Q: What does harmonic transition-state theory on rev-vdW-DF2 give for the elementary step MoO(OH)Cl2* + H* → MoOCl2* + H2O* on hexagonal MoSi2(10-11) with Si termination (remark: this method missed its lab check on barriers)?
A: The log10 of the forward rate coefficient in s⁻¹ per surface site at 200 °C, for unit coverages of the reactants is -3.4, the log10 of the forward rate coefficient in s⁻¹ per surface site at 300 °C, for unit coverages of the reactants is -0.5, the log10 of the forward rate coefficient in s⁻¹ per surface site at 400 °C, for unit coverages of the reactants is 1.5 and the log10 kb (s⁻¹ per site, unit coverages) at 300 °C is 2.4.

Q: What does scalar-relativistic r²SCAN give for a single gas-phase pair of neutral Ru and Ag atoms (lowest state identified, spin-unrestricted SCF)?
A: The net number of unpaired electrons at 1 Å is 3, the net number of unpaired electrons at 1.1 Å is 3, the net number of unpaired electrons at 1.2 Å is 3, the net number of unpaired electrons at 1.3 Å is 3, the net number of unpaired electrons at 1.4 Å is 3 and the net number of unpaired electrons at 1.5 Å is 3.

Task: estimate the LAK on r²SCAN geometries result for an In atom (bonded to 6 O at 2.03 to 2.44 Å) in amorphous multicomponent oxide with In, Ga and Zn cations in a mole ratio of 1:1:2 (pristine, quenched model 5) (remark: such values missed their lab check, which had only other elements; a learned potential made the glass).
Answer: ¹¹⁵In C_Q 316 MHz

Task: estimate the scalar-relativistic LDA result for a single gas-phase pair of neutral S and Tc atoms (lowest state identified, spin-unrestricted SCF) (remark: unlike r2SCAN's).
Answer: net number of unpaired electrons at 0.4 Å 1, net number of unpaired electrons at 0.45 Å 1, net number of unpaired electrons at 0.9 Å 1 and net number of unpaired electrons at 1.6 Å 1

Q: What does HSE06 ΔSCF give for a Si atom (bonded to 4 C at 1.81 to 1.92 Å; bonded to the added C; 3.0 Å into the 4H-SiC from the interface at the Si face (0001) of 4H-SiC) at interstitial C (charge -1; spin moment 1 μB; 3.1 Å into the 4H-SiC from the interface at the Si face (0001) of 4H-SiC) in a stack of SiO2/4H-SiC stack with (0001) and (000-1) interfaces (remark: atoms' shifts narrowly missed their lab check; one small model of the interface; the mean of any spin-split line; the frozen core made Si's shifts 12% too large in test molecules)?
A: The ΔBE (Si 2p, same atom, with defect minus without) is -0.64 eV.

Q: What does r²SCAN on r²SCAN+rVV10 geometries give for an O atom (in C4H10AlO4; bonded to 2 O) of the adsorbed product of the step O-AlMe(OiPr)* + O3 → O-AlMe(OCMe2-OOOH)* (earlier: AlMe2(OiPr) monomer binds at O-H and loses Me as CH4) on (101)-oriented α-cristobalite SiO2 with a single-silanol surface concentration of 4.9 × 10¹⁴ cm⁻² (coverage 0.61 × 10¹⁴ cm⁻²) (remark: the product may have lower forms; less sure, as electrons probably drifted into a level that the hole pulls down)?
A: The Bader atomic charge q(O) in the core-hole final state, hole charge counted is 0.02 e and the adsorbate Bader electron gain in the core-hole state (overstates charge transfer) is 0.08.

Task: estimate the B2GP-PLYP-D3(BJ)//ωB97X-D3(BJ) result for the gas-phase dissociative ionization e⁻ + GaMe2(OAc) → GaMe2 + OAc⁺ (rearranged) + 2 e⁻ (remark: not checked against measurements).
Answer: reaction threshold energy from thermochemistry at 0 K 12.66 eV

Q: What does ωB97M-V//r²SCAN+rVV10 give for SiH3Cl adsorbed on hydroxylated α-Al2O3(0001), with 15.3 bridging OH per nm² (coverage 0.73 per nm², intact) (remark: not checked against measurements)?
A: The adsorption energy, defined as E(adsorbate/surface) − E(surface) − E(free adsorbate) is -0.49 eV.

Q: What does CCSD(T)//PBE0-D3(BJ) give for the gas-phase reaction ZnH(hmds) → Zn + SiMe3(NHSiMe3) (hmds: bis(trimethylsilyl)amido) (remark: not checked against measurements)?
A: The ΔH_rxn at 298 K is 50.8 kJ/mol.

Task: estimate the transition-state theory on rev-vdW-DF2//r²SCAN+rVV10 result for the reaction [C6H5N]H* + Hf(NMe2)4 → [C6H5N]Hf(NMe2)3* + HNMe2 (Hf(NMe2)4 = tetrakis(dimethylamido)hafnium) at a full inhibitor layer of aniline (bound by aniline + OH* → C6H6N* + H2O; 3.8 per nm²), less one molecule per cell, on disordered RuO2 on Ru(0001) with an OH density of 3.8 nm⁻² (ruthenium native-oxide model) (1.57 nm² slab cell, gas phase at 10 Pa) (remark: not checked against measurements; its electronic state is in doubt; one patch of a glass that a learned potential made; with estimated vibrations).
Answer: lg(r_net / s⁻¹) per site, competing pathways excluded, T = 150 °C -9.2, lg(r_net / s⁻¹) per site, competing pathways excluded, T = 250 °C -8.5 and lg(r_net / s⁻¹) per site, competing pathways excluded, T = 350 °C -7.9

Q: What does ωB97X-D3(BJ) give for the gas-phase protolysis WCl5 + CH3CH(CH3)OH → W(CH3CH(CH3)O)Cl4 + HCl?
A: The ΔS‡ (298 K, 1 bar, doublet path, vs. separated reactants) is -179.1 J/(mol K) and the ΔZPE‡ (doublet, relative to separated reactants) is -9.7 kJ/mol.

Q: What does scalar-relativistic CCSD(T) give for a single gas-phase pair of neutral Ba and Lu atoms (lowest state identified, spin-unrestricted SCF) (remark: unlike r2SCAN's)?
A: The net number of unpaired electrons at 1.4 Å is 3, the net number of unpaired electrons at 1.5 Å is 3 and the net number of unpaired electrons at 2.6 Å is 1.

Q: What does RPBE give for Al(111) with Ta in a quarter of its top layer (remark: the added element's arrangement is assumed)?
A: The work function Φ is 4.00 eV.

Task: estimate the HSE06 (partly with r²SCAN force constants) + T-matrix and Boltzmann transport result for interstitial Cu in BN (F-43m) (charge -1, no free-carrier scattering, 1e20 defects/cm³) (remark: the same calculation in r2SCAN missed its lab check on dopants that give free carriers; the defect's scattering is probably a little low; from a small supercell, whose images affect the defect strongly).
Answer: average phonon-defect scattering rate at 3 THz due to force-constant changes only 0.49 ns⁻¹, average phonon-defect scattering rate at 4 THz due to force-constant changes only 1.7 ns⁻¹, average phonon-defect scattering rate at 6 THz due to force-constant changes only 13 ns⁻¹, average phonon-defect scattering rate at 8 THz due to force-constant changes only 120 ns⁻¹, average phonon-defect scattering rate at 12 THz due to force-constant changes only 200 ns⁻¹ and average phonon-defect scattering rate at 16 THz due to force-constant changes only 190 ns⁻¹

Q: What does RPBE//rev-vdW-DF2 give for CH3CH* decomposition to CH2CH* + H* over Mo/N-terminated β-Mo2N(001)?
A: The intrinsic activation energy of the surface step, from the adsorbed reactant is 0.46 eV.

Task: estimate the HSE06 + Boltzmann transport with a constant mean free path result for Pd5CdAs (P4/mmm, No. 123) (r2SCAN lattice parameters and atomic positions) (remark: not checked against measurements).
Answer: three-axis-averaged transverse orbital Δρ/ρ(0) at Bℓ = 100 T nm (ℓ the mean free path) 1.4 %, three-axis-averaged transverse orbital Δρ/ρ(0) at Bℓ = 1000 T nm (ℓ the mean free path) 38 %, orbital contribution to the longitudinal magnetoresistance at Bλ = 100 T nm, averaged over x, y and z 0.48 % and orbital contribution to the longitudinal magnetoresistance at Bλ = 1000 T nm, averaged over x, y and z 9.9 %

Q: What does r²SCAN + harmonic transition-state theory give for a near-interface N dangling bond back-bonded to two Si for Si2N2O on Si(001) (4.6 Å into the amorphous Si2N2O from interface 1, total charge 0, reaction: N-H → bare N + H on a nearby anion) (remark: one path at one site in one model; only H's modes are counted; no tunnelling; not checked against measurements)?
A: The forward kinetic isotope effect, kH/kD, at 125 °C is 3.4, the forward kinetic isotope effect, kH/kD, at 400 °C is 2.3, the deuterium kinetic isotope effect (kH/kD) for the backward reaction at 125 °C is 3.7 and the deuterium kinetic isotope effect (kH/kD) for the backward reaction at 400 °C is 2.3.

Task: estimate the harmonic transition-state theory on rev-vdW-DF2 result for the dissociation step *Ir(PF3)3 → *Ir(PF3)2 + *PF3 on the (110) facet of IrAl terminated by both Al and Ir (remark: this method missed its lab check on barriers; a lower path, on which other bonds change too, may exist).
Answer: log10 of the forward rate coefficient in s⁻¹ at 200 °C 6.2, log10 of the forward rate coefficient in s⁻¹ at 300 °C 7.5, log10 of the forward rate coefficient in s⁻¹ at 400 °C 8.5 and log10 kb (s⁻¹ per site, unit coverages) at 300 °C -1.1

Q: What does RPBE ΔSCF on r²SCAN+rVV10 geometries give for a Ru atom (in C9H9O3Ru; bonded to 7 C, and to Pt of the surface) of the adsorbed product of the step Ru(dmbd)(CO)3 → C9H9O3Ru* + H* (Ru(dmbd)(CO)3 dissociates at a C-H bond of one of the diene's methyls; dmbd = 2,3-dimethylbutadiene) on pristine platinum (111) substrate (coverage 0.94 × 10¹⁴ cm⁻²) (remark: its lab check passed, but had no case like this; the program warned about the relaxation's electronic state; its calibration, in a metal, may not carry over; the product may have lower forms; less sure for a transition metal in a compound)?
A: The Ru 3d5/2 XPS peak position on a Fermi-referenced binding-energy scale calibrated with one measured line is 280.50 eV.

Task: estimate the ωB97X-D3(BJ) result for the gas-phase ligand exchange Ni(CH2CHCH2)Cp + AlI3 → NiCpI + Al(CH2CHCH2)I2 (remark: spin-contaminated).
Answer: relative entropy ΔS of the singlet TS in step 1 of 2 at 298 K and 1 bar (separated reactants as zero) -190.2 J/(mol K) and ZPE correction to the TS enthalpy relative to the isolated reactants (singlet surface, step 1 of 2) 1.9 kJ/mol

Q: What does DD-r²SCAN give for a Pd-for-Si substitution in zinc-blende SiGe (F-43m, No. 216) (ordered compound, not a random alloy, M_tot(q = +1) = 1 μB, M_tot(q = 0) = 0 μB) (remark: the same atoms are lower as another defect; the spin is unsure; such values missed their lab check)?
A: The E_rel (q = +1, from the q = 0 geometry) is 0.11 eV, the Huang–Rhys factor on the q = +1 potential energy surface, starting from the q = 0 structure is 8.3, the ħΩ (charge +1, +1/0 configuration coordinate) is 13 meV, the E_rel (q = 0, from the q = +1 geometry) is 0.12 eV, the Huang–Rhys factor on the q = 0 potential energy surface, starting from the q = +1 structure is 8.5 and the ħΩ (charge 0, +1/0 configuration coordinate) is 14 meV.

Task: estimate the DD-PBE0 on HSE06 geometries result for a Cu-for-Hf substitution in monoclinic hafnia (P21/c, No. 14) (charge -1, spin 1, about C1 symmetry, nucleus: O with 3 Hf at 2.11 to 2.21 Å and 1 Cu at 2.31 Å, 2.31 Å from the atom with the most spin) (remark: the ground state is unsure).
Answer: ¹⁷O Fermi contact term -11.6 MHz, anisotropic part b of the ¹⁷O hyperfine interaction (A∥ = a_iso + 2b) -5.49 MHz, e²qQ/h for ¹⁷O -1.34 MHz and N↑ − N↓ in the atom's Voronoi cell 0.059 electrons

Q: What does rev-vdW-DF2 give for the loss of one N(CH3)2 ligand from Al(N(CH3)2)3I* to form Al(N(CH3)2)2I* + N(CH3)2* on the Al-terminated Al3Ti(110) facet?
A: The TS Al···N distance (bond cleavage) is 2.88 Å, the magnitude of the imaginary vibrational wavenumber at the saddle point, slab kept rigid is 58 1/cm, the net charge on the adsorbate at the saddle point (Bader partitioning) is -1.64 e and the E_ZPE(TS) − E_ZPE(IS) is -0.07 eV.

Q: What does DFT-HSE06 give for Al on Zn's site next to a vacancy of Zn in wurtzite ZnO (P63mc) (charge 0, spin 1/2, about C1 symmetry, nucleus: O with 3 Zn at 2.00 to 2.01 Å, with the most spin)?
A: The smallest-magnitude principal value of the ¹⁷O hyperfine tensor is 71.4 MHz, the principal component of A(¹⁷O) with the second-largest magnitude is 71.5 MHz, the ¹⁷O principal hyperfine coupling constant (largest in magnitude) is -308 MHz and the core contribution to the ¹⁷O Fermi contact term is 109 MHz.